Simulation summary

Compound, Symmetry, Method, Volume [Å³ per atom]
tetragonal Na1 Pt1 Ra7, I4mm, r²SCAN, 62.9
Pd3Sb, Fm-3m, r²SCAN, 16.3
L21 Co2MnSb, -, r²SCAN, 13.3
monoclinic Ge4 Hf5 O24 Ti3, C2, PBE0, 10.2